Q: What does Boltzmann equation in r2SCAN give for CaGeN [C2/m, #12] (temperature: 300)?
A: The mean phonon Γ/ω at 300 K (r2SCAN BTE) is 4.19 % and the off-diagonal fraction κ_OD/κ_L at 300 K (BTE, r2SCAN) is 5.55 %.

Q: What does derived from AMSET without the carriers' screening of phonons (r2SCAN's bands fitted to HSE06's, with spin-orbit coupling), and from the phonons' Boltzmann equation (r2SCAN+rVV10) give for CsLaTe3Zn [Cmcm, #63]?
A: The dimensionless figure of merit at 900 K, optimized over hole concentration, with the phonon thermal conductivity scaled from 300 K is 0.64.

Task: estimate the r²SCAN result for Sc6OsBi2 [P-62m].
Answer: formation energy per atom -0.61 eV atom⁻¹

Task: estimate the r²SCAN result for Ga2Mg2Te5 [P-3m1, #164] (carriers: electrons, per-atom: 0.05).
Answer: superconducting critical temperature T_c with 0.05 added electrons per atom in r2SCAN 1.9 K, r2SCAN superconducting transition temperature from anisotropic theory with 0.05 added electrons per atom 1.9 K, r2SCAN λ_ep at 0.05 e⁻/atom doping 0.58 and r2SCAN logarithmically averaged phonon energy ħω_log with 0.05 added electrons per atom 8.5 meV

Task: estimate the r²SCAN result for orthorhombic MgGeN2 [Pna21].
Answer: shear modulus 92 GPa and elastic modulus 232 GPa

Task: estimate the r²SCAN result for double perovskite Ba2MnMoO6 [Fm-3m].
Answer: average O 1s screening shift 0.97 eV

Task: estimate the r2SCAN+rVV10 result for GaSe4Ta4Te4 [F-43m, #216].
Answer: reflectance difference between polarizations at 555 nm 0 points

Q: What does r²SCAN give for RbCO [I4/mmm]?
A: The high-frequency relative permittivity is 2.67, the minimum optical phonon frequency at q = 0 is 35 1/cm, the maximum zone-center phonon frequency with LO-TO splitting is 2270 1/cm, the lowest polar phonon frequency is 133 1/cm and the Δn(0) is 0.444.

Q: What does r2SCAN+rVV10 give for Ga2InSb3 [Cc, #9]?
A: The calculated density is 5.65 g/cc, the decomposition energy (negative if stable) is 7 meV atom⁻¹ and the cohesive energy of the solid is 3.05 eV atom⁻¹.

Q: What does HSE give for Ag3F6Sr [P2_1/c, #14]?
A: The calculated minimum vertical gap between the valence and conduction bands is 1.66 eV.

Task: estimate the r2SCAN+rVV10 result for the Ge2O7Sr3(010) surface [P2_1/c, #14].
Answer: ionization energy 4.88 eV

Q: What does HSE06 with spin-orbit coupling where it matters, averaged at 300 K, over all directions give for ordered Mg0.25Zn0.75O [Pmn2_1, #31] (carriers: both)?
A: The direction-averaged hole mass from HSE06 is 2.50 m_0.

Task: estimate the Meep, on r2SCAN+rVV10 with the gap of HSE06 result for Cu2ZnSiTe3S [P1].
Answer: wire-grid polarizer extinction ratio at 365 nm 20.5 dB and WGP transmittance at 365 nm 70 %

Q: What does rev-vdW-DF2 give for As3Ga5Te3 [Pc, #7]?
A: The net magnetic moment μ is 0.00 Bohr magnetons per atom.

Q: What does strained cells' levels (r2SCAN, without spin-orbit coupling) give for PdSSe [P2_12_12_1, #19]?
A: The deformation potential Ξ of the conduction band is 2.5 eV.

Q: What does r²SCAN give for MgO6Tb2Ti [P2_1/c, #14]?
A: The calculated density is 7.12 g/cc and the decomposition energy (negative if stable) is -8 meV atom⁻¹.

Q: What does HSE give for BaP4Te2 [Pnma, #62]?
A: The calculated minimum vertical gap between the valence and conduction bands is 1.84 eV.

Q: What does r²SCAN give for the (02-27) surface of Sr3Sc4O9 [R3]?
A: The surface energy per unit area is 1.19 J m-2.

Task: estimate the r2SCAN+DMFT at 600 K with a fixed double counting result for Ti3Mn [Immm].
Answer: relative resistivity variation (assumed scattering rate 1/τ → 0.1/τ) 88 %

Task: estimate the G0W0@r2SCAN (with r2SCAN's spin-orbit coupling added) result for orthorhombic ZnSiN2 [Pna21].
Answer: calculated minimum direct band gap (G0W0+SOC) 5.55 eV and calculated direct QP gap minus fundamental QP gap (G_0W_0, SOC included) 0.32 eV

Task: estimate the MPB, on r2SCAN with the gap of HSE06 result for diopside (calcium magnesium disilicate) [C2/c, #15].
Answer: shortest wavelength with anomalous dispersion in a waveguide 572 nm

Task: estimate the r2SCAN+rVV10 result for AuInTe2 [Ibam, #72].
Answer: formation energy per atom -0.27 eV atom⁻¹

Task: estimate the r2SCAN+rVV10 result for the pyrite-type magnesium ditelluride(100) surface.
Answer: ionization energy 5.29 eV

Q: What does r²SCAN give for AlIn2Sb3 [I-4m2, #119]?
A: The bulk modulus B is 48 GPa.

Task: estimate the strained cells' levels (r2SCAN, without spin-orbit coupling) result for pyrite-type CdSe2.
Answer: deformation potential Ξ of the conduction band 2.5 eV

Q: What does HSE give for ordered RuSe0.5S1.5 [P2_1, #4]?
A: The calculated minimum vertical gap between the valence and conduction bands is 1.77 eV.

Q: What does derived from AMSET without the carriers' screening of phonons (r2SCAN's bands fitted to HSE06's, with spin-orbit coupling), and from the phonons' Boltzmann equation (r2SCAN) give for corundum-type lutetium sesquisulfide?
A: The dimensionless figure of merit at 600 K, optimized over hole concentration, with the phonon thermal conductivity scaled from 300 K is 0.073.

Q: What does HSE give for K2ThTe3 [C2/m] (temperature: 300)?
A: The HSE06 κ_ph(300 K) along the crystallographic c axis from the Peierls–Boltzmann equation is 0.64 W/m-K.

Q: What does HSE give for C2Cs2O6Sr [R-3m, #166]?
A: The calculated electronic band gap is 5.79 eV.

Q: What does r²SCAN give for CaF6Zn2 [P-31m, #162]?
A: The bulk modulus B is 84 GPa.

Task: estimate the r²SCAN result for the Cd2RhSr(170) surface [Cmcm, #63].
Answer: surface energy per unit area 0.76 J m-2

Q: What does r2SCAN+rVV10 with independent particles and HSE06's gap, where absorption reaches 1 per μm give for CdCu2GeSSe3 [Cm, #8]?
A: The absorption onset (α = 1 μm⁻¹) is 1.09 eV.